Ir2ZrIn (space group I4/mmm) by DFT (r2SCAN) => shortest Ir–In distance 2.83 Å, shortest Ir–Zr distance 2.83 Å
Ca6Rh2N (space group P2_1/c, No. 14) by DFT (r2SCAN) => shortest Ca–N distance 2.38 Å, shortest Ca–Rh distance 2.82 Å
Zr5Pb3Te (space group P6_3/mcm, No. 193) by DFT (r2SCAN) => shortest Zr–Te distance 2.89 Å, shortest Zr–Pb distance 2.95 Å, first-neighbor distance r(Zr–Zr) 3.10 Å
FePd3 (space group Imm2) by DFT (r2SCAN) => shortest Fe–Pd distance 2.58 Å
ScPt4 (space group Imma, No. 74) by DFT (r2SCAN) => first-neighbor distance r(Pt–Pt) 2.62 Å, shortest Sc–Pt distance 2.78 Å
Co2Ni5Pt (space group Immm, No. 71) by DFT (r2SCAN) => shortest Co–Ni distance 2.36 Å, first-neighbor distance r(Pt–Pt) 2.52 Å
P4N4Cl8 (space group P4_2/n, No. 86) by r²SCAN+rVV10 => shortest P–N distance 1.57 Å, shortest P–Cl distance 2.01 Å
Ti4TaAl5 (space group P4/mmm) by DFT (r2SCAN) => first-neighbor distance r(Al–Al) 2.82 Å, first-neighbor distance r(Ta–Ta) 2.82 Å, first-neighbor distance r(Ti–Ti) 2.82 Å
Y5TeS4 (space group C2/m) by DFT (r2SCAN) => shortest Y–S distance 2.71 Å, shortest Y–Te distance 3.01 Å
La2Y3Pd2 (space group C2/m) by DFT (r2SCAN) => shortest Y–Pd distance 2.90 Å, shortest La–Pd distance 3.13 Å
Ca5Al5Bi (space group P-6m2, No. 187) by DFT (r2SCAN) => first-neighbor distance r(Al–Al) 2.70 Å, shortest Ca–Al distance 3.09 Å, shortest Ca–Bi distance 3.23 Å
Ni2Rh4IrPt2 (space group C2/m, No. 12) by DFT (r2SCAN) => first-neighbor distance r(Rh–Rh) 2.60 Å, first-neighbor distance r(Ni–Ni) 2.62 Å, shortest Ni–Ir distance 2.66 Å, shortest Ni–Pt distance 2.67 Å
FeTi3Sb2(PO4)6 (space group R3, No. 146) by r²SCAN+U => shortest P–O distance 1.51 Å, shortest Ti–O distance 1.92 Å, shortest Fe–O distance 1.99 Å, shortest Sb–O distance 2.00 Å
CaEuAl3O7 (space group P21) by DFT (r2SCAN) => shortest Al–O distance 1.73 Å, shortest Eu–O distance 2.34 Å, shortest Ca–O distance 2.37 Å
SrMgIrGe2 (space group I-4m2) by DFT (r2SCAN) => shortest Ir–Ge distance 2.58 Å, shortest Mg–Ge distance 2.58 Å, shortest Sr–Ge distance 3.28 Å
KAg2MnBr6 (space group P1, No. 1) by r²SCAN+U+rVV10 => shortest Mn–Br distance 2.64 Å, shortest Ag–Br distance 2.67 Å, shortest K–Br distance 3.21 Å